| formula | space group | case | functional | result |
|---|---|---|---|---|
| Cu2TiTe3 | Pmmn | temperature: 600, bands: hse06, carriers: holes, doping: 19 | AMSET without the carriers' screening of phonons (r2SCAN's bands fitted to HSE06's, with spin-orbit coupling) | POP share of the total hole scattering rate at 600 K (pure crystal) 58 %; 1/τ_POP (holes, pure crystal, 600 K) 22.4 per ps; AMSET electrical conductivity at 600 K for a hole concentration of 10¹⁹ cm⁻³ 78 S/cm; S (AMSET, p = 10¹⁹ cm⁻³, T = 600 K) 412 uV/K |
| LiYSnTe3 | Imm2 | temperature: 600, bands: hse06, carriers: holes, doping: 19 | AMSET without the carriers' screening of phonons (r2SCAN's bands fitted to HSE06's, with spin-orbit coupling) | POP share of the total hole scattering rate at 600 K (pure crystal) 96 %; 1/τ_POP (holes, pure crystal, 600 K) 180.1 per ps; S (AMSET, p = 10¹⁹ cm⁻³, T = 600 K) 382 uV/K |
| Hg4As3P5 | P1 | - | AMSET without the carriers' screening of phonons (r2SCAN's bands fitted to HSE06's, with spin-orbit coupling) | POP share of the total hole scattering rate at 600 K (pure crystal) 96 %; doping-optimised p-type AMSET power factor along the most favourable axis at 600 K 15.9 μW/(cm K²); AMSET electrical conductivity at 600 K for a hole concentration of 10¹⁹ cm⁻³ 73 S/cm; hole drift mobility μ computed using AMSET at a carrier density of 10¹⁹ cm⁻³ and 600 K 46 cm2/V·s |
| Cu2ZnGeTeS3 | Cm | - | AMSET without the carriers' screening of phonons (r2SCAN's bands fitted to HSE06's, with spin-orbit coupling) | POP share of the total hole scattering rate at 600 K (pure crystal) 92 %; AMSET p-type PF_best/PF_worst at 600 K and the optimal doping for the best axis 20.4; doping-optimised p-type AMSET power factor along the most favourable axis at 600 K 55.9 μW/(cm K²); AMSET electrical conductivity at 600 K for a hole concentration of 10¹⁹ cm⁻³ 32 S/cm; hole drift mobility μ computed using AMSET at a carrier density of 10¹⁹ cm⁻³ and 600 K 20 cm2/V·s |
| Cu3HgZn2GaSiTe8 | P222 | - | AMSET without the carriers' screening of phonons (r2SCAN's bands fitted to HSE06's, with spin-orbit coupling) | POP share of the total hole scattering rate at 600 K (pure crystal) 95 %; AMSET p-type PF_best/PF_worst at 600 K and the optimal doping for the best axis 1.3; doping-optimised p-type AMSET power factor along the most favourable axis at 600 K 16.2 μW/(cm K²); AMSET electrical conductivity at 600 K for a hole concentration of 10¹⁹ cm⁻³ 67 S/cm; hole drift mobility μ computed using AMSET at a carrier density of 10¹⁹ cm⁻³ and 600 K 42 cm2/V·s |
| AgCu2TaTe4 | P-42m | temperature: 600, bands: hse06, carriers: holes, doping: 19 | AMSET without the carriers' screening of phonons (r2SCAN's bands fitted to HSE06's, with spin-orbit coupling) | POP share of the total hole scattering rate at 600 K (pure crystal) 87 %; 1/τ_POP (holes, pure crystal, 600 K) 17.0 per ps; AMSET electrical conductivity at 600 K for a hole concentration of 10¹⁹ cm⁻³ 135 S/cm; S (AMSET, p = 10¹⁹ cm⁻³, T = 600 K) 328 uV/K |
| AgCuO2 | I4_1/a | temperature: 600, bands: hse06, carriers: holes, doping: 19 | AMSET without the carriers' screening of phonons (r2SCAN's bands fitted to HSE06's, with spin-orbit coupling) | POP share of the total hole scattering rate at 600 K (pure crystal) 65 %; 1/τ_POP (holes, pure crystal, 600 K) 37.3 per ps; AMSET electrical conductivity at 600 K for a hole concentration of 10¹⁹ cm⁻³ 24 S/cm; S (AMSET, p = 10¹⁹ cm⁻³, T = 600 K) 587 uV/K |
| CuAu3Ga3AlTe8 | P-4 | - | AMSET without the carriers' screening of phonons (r2SCAN's bands fitted to HSE06's, with spin-orbit coupling) | POP share of the total hole scattering rate at 600 K (pure crystal) 95 %; AMSET p-type PF_best/PF_worst at 600 K and the optimal doping for the best axis 1.2; doping-optimised p-type AMSET power factor along the most favourable axis at 600 K 22.1 μW/(cm K²); AMSET electrical conductivity at 600 K for a hole concentration of 10¹⁹ cm⁻³ 97 S/cm; hole drift mobility μ computed using AMSET at a carrier density of 10¹⁹ cm⁻³ and 600 K 60 cm2/V·s |
| CuZn2Au3Si2Te8 | P-4 | - | AMSET without the carriers' screening of phonons (r2SCAN's bands fitted to HSE06's, with spin-orbit coupling) | POP share of the total hole scattering rate at 600 K (pure crystal) 95 %; AMSET p-type PF_best/PF_worst at 600 K and the optimal doping for the best axis 1.1; doping-optimised p-type AMSET power factor along the most favourable axis at 600 K 19.1 μW/(cm K²); AMSET electrical conductivity at 600 K for a hole concentration of 10¹⁹ cm⁻³ 86 S/cm; hole drift mobility μ computed using AMSET at a carrier density of 10¹⁹ cm⁻³ and 600 K 54 cm2/V·s |
| Cu2CdSiTe2Se2 | Fmm2 | - | AMSET without the carriers' screening of phonons (r2SCAN's bands fitted to HSE06's, with spin-orbit coupling) | POP share of the total hole scattering rate at 600 K (pure crystal) 94 %; AMSET p-type PF_best/PF_worst at 600 K and the optimal doping for the best axis 5.3; doping-optimised p-type AMSET power factor along the most favourable axis at 600 K 52.3 μW/(cm K²); AMSET electrical conductivity at 600 K for a hole concentration of 10¹⁹ cm⁻³ 49 S/cm; hole drift mobility μ computed using AMSET at a carrier density of 10¹⁹ cm⁻³ and 600 K 30 cm2/V·s |
| CaSn4Te5 | Imm2 | temperature: 600, bands: hse06, carriers: holes, doping: 19 | AMSET without the carriers' screening of phonons (r2SCAN's bands fitted to HSE06's, with spin-orbit coupling) | POP share of the total hole scattering rate at 600 K (pure crystal) 90 %; 1/τ_POP (holes, pure crystal, 600 K) 49.6 per ps; S (AMSET, p = 10¹⁹ cm⁻³, T = 600 K) 238 uV/K |